PBE run on trigonal TaW₅N₆ (P3m1) finished: near-Fermi-level density of states (DOS, window half-width ≈ 0.4 eV) = 0.690 states/eV per atom
r2SCAN run on YIrAl (Imma), Zn substituting for Al, 25% Zn finished: near-Fermi-level density of states (DOS, window half-width ≈ 0.4 eV) = 0.564 states/eV per atom